First-principles data

r²SCAN run on Ir at the Σ19 (116)[1-10] STGB in bcc Mo, 0.61 nm² per solute atom (remark: not checked against measurements) finished: free surface segregation energy E_seg (bulk Mo substitutional reference, most stable site on either fracture surface, exothermic negative) = -1.30 eV
r²SCAN run on Zn at the coincidence interface of Mo(110) with TiN(001), one solute atom per 0.84 nm², matched at 12:10 surface cells, rotated by 26.2°, TiN strained by -1.9% and -4.1% (remark: not checked against measurements; an idealized interface, with no sites tried inside the TiN; the fracture surfaces are metastable) finished: solute segregation energy to the free Mo fracture surface relative to a substitutional site in bulk Mo (negative if bound) = -2.27 eV
r²SCAN run on Ag at the Mo/β-Si3N4 coincidence phase boundary, (110) plane of Mo against (0001) plane of β-Si3N4, Γ = 1/1.05 atoms/nm², 15:2 interface supercell, twisted by 19.5°, Si3N4 lattice strained 3.6% and 1.5% (remark: not checked against measurements; an idealized interface, with no sites tried inside the Si3N4; the fracture surfaces are metastable) finished: solute segregation energy to the free Mo fracture surface relative to a substitutional site in bulk Mo (negative if bound) = -1.92 eV